Calculated properties

| formula | symmetry | case | theory | formation energy [eV] |
|---|---|---|---|---|
| CuI2O6 | P21/m | neutral Cu interstitial, 36-atom cell, from the pure elements | r2SCAN+D3(BJ) | 0.90 |